First-principles data

## tetragonal Ge5C3 [P-4m2]
PBEsol results
average volume per atom: 15 Å³/atom

## tetragonal PbSiS4 [I-4]
r2SCAN results
elastic-constant Debye temperature TD: 187.4 K

## orthorhombic VRuCuAu [Pmmm]
LDA results
remark: doubtful
mean Fermi speed: 2.450 10⁵ m/s

## triclinic ordered Ga2SeTe0.5S1.5 [P1]
HSE06 results
remark: doubtful: it includes the strain energy of another functional's geometry
enthalpy of mixing ΔH_mix from the Imm2 end members Ga2SeTe2 and Ga2SeS2: 23.05 meV atom⁻¹

## GaAl3As3Sb [R3m]
r2SCAN results
lattice parameter a: 8.206 angstrom
c: 10.04 angstrom
calculated density: 4.230 g/cm^3
mean NN distance: 2.495 angstrom

## orthorhombic TaVIr2O8 [Immm], (001) plane strained biaxially by -1%
PBEsol results
average volume per atom: 11 Å³/atom

## orthorhombic TaMoRu2Au2 [Amm2]
HSE06 results
mean density of states in a window of roughly ±0.4 eV centred on EF: 0.443 states/eV per atom

## monoclinic Sc2Te2Se [Cc]
PET-OMat-S (machine-learned potential) results
remark: without LO-TO splitting
highest optical phonon frequency at Γ: 264 cm⁻¹

## rhombohedral Mg2B [R-3m]
r2SCAN results
calculated Eg: 0.0 eV

## tetragonal PdNiGaAl [P4mm]
r2SCAN results
average volume per atom: 13 Å³/atom

## hexagonal Sc2O [P63mc]
r2SCAN results
mean density of states in a window of roughly ±0.2 eV centred on EF: 0.875 states/eV per atom

## hexagonal Mn3Ge, (0001) plane strained biaxially by +1.6%
PBEsol results
average volume per atom: 12 Å³/atom